Simulation summary

Within r2SCAN+D4+SOC, orthorhombic Cu2Te [No. 63] is found to have a density of states within about 0.2 eV of the Fermi level of 0.414 states/eV per atom.